Computed values

DD-PBE0 predicts that CuYS2 (space group Pnma, orthorhombic) has a computed widest band gap in the vicinity of the Fermi level of 2.476 eV and a computed energy of the lowest unoccupied state relative to the highest occupied state of 2.476 eV.

mBEEF gives Te substituting for Be in zinc-blende BeSe (space group F-43m) (1 in 27) (remark: doubtful: it includes the strain energy of another functional's geometry) an energy of substitution of 5.61 eV.

r²SCAN+rVV10 predicts that substitutional In on the Ag site in SnGaAg2Sr (space group I4mm, tetragonal) (1 out of 10) has a N(E) within ~0.4 eV of EF of 0.381 states/eV per atom.

DFT-r2SCAN predicts that the (110) surface plane of LaOH (space group F-43m, cubic) (6.0-Å-thick slab) has an ionisation energy of 4.33 eV.

DFT-PBEsol gives RhZrAs (space group P-62m, hexagonal) a N(E) within ~0.2 eV of EF of 0.457 states/eV per atom, a G_VRH of 80.23 GPa, an E_Hill of 211.2 GPa, a C11 of 286.2 GPa, a C12 of 139.8 GPa and a C13 of 148.3 GPa.

r²SCAN+SOC gives HgAl5Nb6Hf3 (space group Amm2, orthorhombic) (dopant pair: middle) (remark: doubtful: it includes the strain energy of another functional's geometry) a pair interaction energy E_int (negative values indicate attraction) of -0.176 eV.

DFT-PBEsol gives CdInPSe (space group R3m) a conduction-band effective mass of 0.04 m_e.

DFT-r2SCAN gives the (001) surface plane of Ir2Fe (space group C2/m, monoclinic) (12.1-Å-thick slab) (remark: not the ground state) a N(E) within ~0.2 eV of EF of 0.971 states/eV per atom, a spin polarization P close to the Fermi level of -4.35 % and a largest on-site spin moment of 3.365 Bohr magnetons.

DFT-PBEsol predicts that Co substituting for Zn in stannite Cu2ZnGeS4 (space group I-42m) (1 in 4) has a total magnetization of the cell of 3 Bohr magnetons and a largest on-site spin moment of 1.937 Bohr magnetons.

DFT-PBEsol predicts that the (001) surface of CoGe (space group Pnma) (9.1 Å film) has an electron work function of 4.58 eV.

DFT-HSE06 gives the (110) surface plane of NiRuY2 (space group Fm-3m, cubic) (4.7-Å-thick slab) an electron work function of 3.02 eV.

DFT-HSE06 predicts that the (100) surface plane of CaHOF (space group Pmn2_1, orthorhombic) (10.6-Å-thick slab) has a computed direct gap Eg,dir of 5.788 eV.

DFT-PBEsol predicts that SnCo8 (space group I4/mmm, tetragonal) has a min. optical phonon freq. at Γ (imag. as negative) of 121.4 1/cm.

DFT-PBEsol predicts that the (100) surface of CuBiSF2 (space group Cmcm) (3.8 Å film) has a γ_surf of 0.22 J m⁻².

DFT-PBEsol gives SnIrTiNa (space group F-43m, cubic) an atomic volume of 16.5 Å^3/atom.

DFT-r2SCAN predicts that a neutral Pt vacancy (next to 3 Al, 4 Pt, 3 Sc and 1 Y) in Al2Pt4ScY (space group P-6m2, hexagonal) (32-atom supercell) has a mean outward relaxation of the nearest neighbours around the defect of -0.016 angstrom and a greatest distance moved by any host atom of 0.135 angstrom.

rVV10 predicts that Ge substituting for B in AlB3N4 (space group P-43m) (1 in 12) (remark: doubtful: it includes the strain energy of another functional's geometry) has an energy of substitution of 5.31 eV.

vdW-DF-cx gives substitutional Ti on the Zr site (17-fold site) in Zr5CSb3 (space group P6_3/mcm, hexagonal) (1 out of 20) (remark: doubtful: it includes the strain energy of another functional's geometry) an energy of substitution of 0.73 eV.

DFT-HSE06 predicts that a (001) surface slab of CoBa2N2 (slab thickness of about 13 Å, indexed in the ordered cell, N atoms nearest the surface replaced with C) has an ionisation energy of 2.69 eV.

SCAN+rVV10 predicts that Se substituting for O (site 1 of 2) in CrO2F2 (space group P21/c) (1 in 16) (remark: doubtful: it includes the strain energy of another functional's geometry) has an energy of substitution of 2.28 eV.

MACE-MPA-0 (machine-learned potential) predicts that PdNi11Ta2Ca2 (space group I4/mmm, tetragonal) has a G_VRH of 56.98 GPa, an E_Hill of 149.3 GPa, a highest phonon frequency at q = 0 for the cell used in the calculation of 271.5 1/cm, an energy relative to the composition-weighted average of CaTaPd6 and CaTaNi6 in their P4/mmm forms of 41.29 meV atom⁻¹, a Poisson's ratio (Hill) of 0.310 and a polycrystalline longitudinal sound velocity of 4.770 km s⁻¹.

DFT-r2SCAN gives the (100) surface of Pd2PtSn2 (space group Cmc21) (8.6 Å film) a N(E) within ~0.2 eV of EF of 0.481 states/eV per atom.

DFT-PBEsol predicts that substitutional La on the Ba site in Ga4AgAu3Ba2 (space group C222, orthorhombic) (1 out of 6) has an energy of substitution of -0.48 eV.

AM05 predicts that a (10-11) surface slab of Ni2PdCo2 (slab thickness of about 9 Å, indexed in the ordered cell, Pd atoms nearest the surface replaced with Pt) has a N(E) within ~0.2 eV of EF of 1.345 states/eV per atom, a spin polarization P close to the Fermi level of -67.21 % and a largest on-site spin moment of 1.917 Bohr magnetons.

r²SCAN+SOC gives substitutional Zn on the Pt site (next to 4 Ag and 8 Pt) in AgPt6Zr (space group P4/mmm, tetragonal) (16.7% Zn substitution) a N(E) within ~0.4 eV of EF of 0.412 states/eV per atom.

DFT-PBEsol gives the (100) surface plane of CuSrAsF (space group P4/nmm, tetragonal) (10.2-Å-thick slab) a γ_surf of 0.72 J m⁻².

As measured, bulk TeO2 (α, P41212) has an optical gap of 3.75 eV. TM gives the (101) surface of alpha-TeO2 (space group P41212) (12.2 Å film) a computed bandgap energy of 2.67 eV.

DFT-r2SCAN gives the (001) surface plane of InAg2 (space group Pnma, orthorhombic) (13.2-Å-thick slab) an electron work function of 4.19 eV.

SCAN+rVV10 predicts that Sr8BaAs6 (space group R-3, rhombohedral) has a computed widest band gap in the vicinity of the Fermi level of 0.790 eV and a computed energy of the lowest unoccupied state relative to the highest occupied state of 0.790 eV.

DFT-r2SCAN gives a neutral F vacancy in NiCdCs2F6 (space group Fm-3m, cubic) (30-atom supercell) (remark: not the ground state) a mean outward relaxation of the nearest neighbours around the defect of 0.010 angstrom and a greatest distance moved by any host atom of 0.093 angstrom.

DFT-r2SCAN predicts that a neutral Ga antisite on the Al site (site 4 of 4) in Al4Ga4N7P (space group Cm, monoclinic) (32-atom supercell) has a mean outward relaxation of the nearest neighbours around the defect of 0.045 angstrom and a greatest distance moved by any host atom of 0.053 angstrom.

DFT-r2SCAN predicts that a neutral Li-on-Ti antisite in 3R-LiTiS2 (space group R-3m) (52-atom cell) has a N(E) within ~0.4 eV of EF of 0.445 states/eV per atom.